Calculated properties

formula  space group  functional  remark  strongest Raman line between 700 and 1400 cm⁻¹ [cm⁻¹]
CsPO2N2H4  P4_32_12, #96  DFT-r2SCAN  with a line 80% as strong at 754 cm⁻¹  1058
γ-P3N5  Imm2, #44  DFT-r2SCAN  with a line 90% as strong at 1162 cm⁻¹  899
zircon-type VScO4  I4_1/amd, #141  DFT-r2SCAN  with a line 70% as strong at 831 cm⁻¹  938